Computed values

Q: What does DD-PBE0 on HSE06 geometries give for silicon-site hafnium in β-N4Si3 (charge -1, spin 1/2, about Cs symmetry, nucleus: N with 2 Si at 1.65 to 1.68 Å and 1 Hf at 2.00 Å, 2.0 Å from the atom with the most spin, mean of 2 alike)?
A: The isotropic hyperfine parameter A_iso of ¹⁴N is 6.05 MHz, the ¹⁴N anisotropic hyperfine constant b (A∥ = a + 2b) is 1.23 MHz, the ¹⁴N NQCC is 1.37 MHz and the ∫(ρ↑ − ρ↓) dV over the atom's Voronoi cell is 0.045 electrons.